We ran ωB97M-V//ωB97X-D3(BJ) on the gas-phase abstraction SiHCl3 + SiCl3 → SiHCl2 + SiCl4 and found that its enthalpy of reaction at 298 K is 4.3 kJ mol⁻¹, its Gibbs free energy change for the reaction at 100 °C and 1 bar is 6.6 kJ mol⁻¹, its Gibbs free energy change for the reaction at 200 °C and 1 bar is 7.2 kJ mol⁻¹, its Gibbs free energy change for the reaction at 300 °C and 1 bar is 7.8 kJ mol⁻¹ and its Gibbs free energy change for the reaction at 400 °C and 1 bar is 8.3 kJ mol⁻¹.

When the gas-phase reaction RuF3 → RuF2 + F is calculated with r2SCAN+rVV10//PBE0-D3(BJ) (remark: not checked against measurements; spin-orbit coupling is treated only roughly), the reaction enthalpy at 298 K is 348.7 kJ mol⁻¹.

We ran PW6B95-D3(BJ)//ωB97X-D3(BJ) on the gas-phase silylation SiHCl3 + SiH4 → SiH3SiHCl2 + HCl (remark: not checked against measurements) and found that its enthalpy of reaction at 298 K is 94.2 kJ mol⁻¹.

When the gas-phase abstraction reaction of RhF<sub>6</sub> with SiH<sub>3</sub> to give RhF<sub>5</sub> and SiH<sub>3</sub>F is calculated with PW6B95-D3(BJ)//ωB97X-D3(BJ) (remark: the same calculation in ωB97M-V missed its lab check on transition metals' reaction enthalpies), the enthalpy of reaction at 298 K is -450.4 kJ mol⁻¹.

We ran r2SCAN-D4//ωB97X-D3(BJ) on the ligand redistribution BCl<sub>3</sub>(g) + SiH<sub>2</sub>Cl<sub>2</sub>(g) → BHCl<sub>2</sub>(g) + SiHCl<sub>3</sub>(g) (remark: not checked against measurements) and found that its enthalpy of reaction at 298 K is -19.1 kJ mol⁻¹.

We ran ωB97M-V//PBE0-D3(BJ) on the gas-phase reaction AlH2(MeCp) → AlH(MeCp) + H (remark: not checked against measurements) and found that its reaction enthalpy at 298 K is 341.8 kJ mol⁻¹.

We ran RPBE//PBE0-D3(BJ) on the gas-phase reaction CH2CHCHCH2 → CH2CHCCH2 + H and found that its reaction enthalpy at 298 K is 381.7 kJ mol⁻¹.

We ran PBE0-D3(BJ) on the gas-phase reaction TiCl3(O2CH) → TiHCl3 + CO2 (remark: not checked against measurements) and found that its reaction enthalpy at 298 K is 130.8 kJ mol⁻¹ and its ΔrS(298 K, 1 bar) is 146 J/(mol K).

We ran ωB97M-V//PBE0-D3(BJ) on the gas-phase reaction Al(OiPr)3 + NH3 → Al(NH2)(OiPr)2 + iPrOH (remark: not checked against measurements) and found that its reaction enthalpy at 298 K is 47.8 kJ mol⁻¹, its reaction free energy at 298 K and 1 bar is 30 kJ mol⁻¹, its reaction free energy at 500 K and 1 bar is 15 kJ mol⁻¹ and its reaction free energy at 700 K and 1 bar is 0.0 kJ mol⁻¹.

We ran r2SCAN-D4//ωB97X-D3(BJ) on the gas-phase oxidative addition RhCl(CO)2 + SiH2Cl2 → RhH(SiHCl2)Cl(CO)2 (remark: the same calculation in ωB97M-V missed its lab check on transition metals' reaction enthalpies) and found that its enthalpy of reaction at 298 K is -90.7 kJ mol⁻¹.

When the gas-phase ligand exchange CuI + Si2H6 → CuH + SiH3SiH2I is calculated with ωB97M-V//ωB97X-D3(BJ) (remark: not checked against measurements), the enthalpy of reaction at 298 K is 84.3 kJ mol⁻¹, the Gibbs free energy change for the reaction at 100 °C and 1 bar is 82.2 kJ mol⁻¹, the Gibbs free energy change for the reaction at 200 °C and 1 bar is 81.8 kJ mol⁻¹, the Gibbs free energy change for the reaction at 300 °C and 1 bar is 81.4 kJ mol⁻¹ and the Gibbs free energy change for the reaction at 400 °C and 1 bar is 81.0 kJ mol⁻¹.

When the ligand redistribution MoOCl<sub>4</sub>(g) + BH<sub>3</sub>(g) → MoH(O)Cl<sub>3</sub>(g) + BH<sub>2</sub>Cl(g) is calculated with ωB97M-V//ωB97X-D3(BJ) (remark: not checked against measurements), the enthalpy of reaction at 298 K is -58.8 kJ mol⁻¹, the Gibbs free energy change for the reaction at 100 °C and 1 bar is -70.7 kJ mol⁻¹, the Gibbs free energy change for the reaction at 200 °C and 1 bar is -73.9 kJ mol⁻¹, the Gibbs free energy change for the reaction at 300 °C and 1 bar is -77.0 kJ mol⁻¹ and the Gibbs free energy change for the reaction at 400 °C and 1 bar is -80.0 kJ mol⁻¹.